DFT results

[MACE-MPA-0 (machine-learned potential)] Cu2PtNiSr4P4 in #44, +1% isotropic strain within the (001) plane: strain energy = 1.728 meV atom⁻¹, mean biaxial stress (tension positive) = 1.293 GPa
[r2SCAN meta-GGA] Li2GeO3 in #36: average κ_L at 300 K = 12.41 W/(m K), Tr(κ_L)/3 at 300 K with zero isotopic mass variance = 12.70 W/(m K)
[DFT (PBEsol)] PbB2SiO6 in #148: Debye temperature from elastic wave velocities = 520.2 K
[r2SCAN meta-GGA] In2GaAlP3Sb in Cm, +2% biaxial strain in the (001) plane: calculated lowest direct band-gap energy E_dir = 0.657 eV
[GW (G0W0 from HSE06)] ordered Sc0.5Ga0.5N in #166: calculated lowest direct band-gap energy E_dir = 4.392 eV
[rVV10] MnCaAs in #129, in the unit cell of BaMnAs: net spin moment = 0.68 Bohr magnetons per atom
[r2SCAN meta-GGA] CuPt4 in #139: mass density = 19.25 g/cc, mean nearest-neighbour distance = 2.688 angstrom, lattice parameter along the a axis = 2.759 angstrom, unit cell dimension c = 19.14 angstrom, mean distance d_avg of the 12 nearest atoms from the Pt site = 2.758 angstrom
[OFR2] Ni5Re in #65 (remark: doubtful: it includes the strain energy of another functional's geometry): formation energy from the elements = 0.02 eV atom⁻¹